DFT results

PBEsol predicts that cubic perovskite cesium zinc trifluoride has an ε_∞ (isotropic average) of 2.834, a directionally averaged long-wavelength refractive index of 1.683 and a birefringence (n_e − n_o) of 0.000.

PET-MAD-S 1.6 (machine-learned potential) predicts that a (11-20)-oriented surface of Ag2F (disilver fluoride) (P-3m1) (5.8 Å film) has a specific surface energy of 0.78 J m⁻².

SCAN gives Ga2Al2CaO7 (P-1) (remark: doubtful: it includes the strain energy of another functional's geometry) a mixing enthalpy with respect to C2/c CaGa4O7 and C2/c CaAl4O7 of 3.534 meV/atom.

LDA gives a Ge dopant on an Al site (next to 2 Ir and 6 Rh) in Al3Rh2Ir (C2/m) (1 in 12) a DOS within ~0.4 eV of E_F of 0.359 states/eV per atom.

r2SCAN gives a (0001)-oriented surface of Re (rhenium) (P63/mmc) (4.5 Å film) a DOS within ~0.2 eV of E_F of 0.864 states/eV per atom.

PW91 predicts that a (100)-oriented surface of CoAgCaAs2 (I-4m2) (6.2 Å film) (remark: doubtful: it includes the strain energy of another functional's geometry) has a specific surface energy of 0.59 J m⁻².

r2SCAN+rVV10 gives a (010)-oriented surface of WNbSi4 (Cmmm) (8.0 Å film) a work function Φ of 4.44 eV.

r2SCAN gives Pb2TiBeCa (P4/nmm) a magnetic moment of 0.36 μB per atom.

PBE predicts that a (100)-oriented surface of MgPbO2 (P4/nmm) (8.0 Å film) has an electron affinity χ of 4.00 eV.

PBE gives neutral In on the Ga site in GaIn2LuO6 (R3) (40-atom cell) an average outward breathing displacement of the defect's nearest neighbours of 0.120 Å and a maximum displacement of a host atom from its unrelaxed position of 0.148 Å.

LDA predicts that a Si dopant on a Ga site in AlGaAu (I-4m2) (under +4.5% of biaxial strain in the (001) plane, 1 in 8) (remark: doubtful: it includes the strain energy of another functional's geometry) has an energy of substitution of 0.39 eV.

PBE predicts that a neutral Ge vacancy (site 6 of 7) in ordered Sn0.2Ge0.7Si0.1 (Cm) (30-atom cell, from the pure elements) (remark: doubtful) has a ΔE_f of 2.21 eV.

PBEsol predicts that the (11-20) surface of InGaN2 (R3m) (10.2 Å film) has an electron affinity χ of 4.74 eV.

PBE0@PBE predicts that WMoSeTe3 (P3m1) has a calculated maximum bandgap in the neighbourhood of the Fermi energy of 1.711 eV and a calculated energy of the lowest unoccupied state relative to the highest occupied state of 1.711 eV.

PET-MAD-S 1.6 (machine-learned potential) gives a two-dimensional crystal of BN (boron nitride) (Fmm2) (1 layer) (remark: doubtful: it includes the strain energy of another functional's geometry) a ΔE_f of -1.40 eV per atom.

PBE gives a (110)-oriented surface of zinc-blende indium(III) antimonide (14.1 Å film) a VBM depth below vacuum of 4.52 eV. Experimentally, it has an ionisation energy of 4.77 eV (single crystal, (110) face, 300 K, p-type, 5e14 cm-3, photoelectric emission).